Crystal  Space group  lab value  Method  Remark  Formation energy [eV/atom]
Na₄SnO₃  Cc  -  PBEsol  -  -1.4
Na₃Ba₃Bi₂P  P6̄  -  SevenNet-l3i5 (machine-learned potential)  -  -0.8
Ti4FeCo5Ga2  Amm2  -  LDA  doubtful: it includes the strain energy of another functional's geometry  -0.4
NaAlGe  P4/nmm  -  PET-OMat-S (machine-learned potential)  -  -0.2
In₅AlGa₂Te₈  C2  -  PBEsol  -  -0.2
K₃NaTeSO₈  P3m1  -  PBEsol  -  -1.7
YAlN₂  P3m1  -  PBE  doubtful: it includes the strain energy of another functional's geometry  -1.3
MoMn  Cmmm  -  PBEsol  doubtful: it includes the strain energy of another functional's geometry  0.1
CsW₂O₆  Fd3̄m  -  r2SCAN  doubtful: it includes the strain energy of another functional's geometry  -2.3
SnHf₂SiO₈  Pm  -  PBEsol  -  -2.9
KI  Fm3̄m  formation enthalpy -1.6979 eV/atom (298 K)  SCAN  doubtful: it includes the strain energy of another functional's geometry  -1.8
Li₁₆Nb₂N₈O  R3̄  -  MACE-MPA-0+D3(BJ) (machine-learned potential)  -  -1.0
FeB-type YNi  Pnma  -  SevenNet-l3i5 (machine-learned potential)  -  -0.5
monoclinic CuF₂  -  formation enthalpy -539 kJ/mol (298 K)  PBE  -  -1.5
Y2HfZrO7  Imma  -  PBE  -  -3.5
InAl₂As₂Sb  P3m1  -  r2SCAN  -  -0.4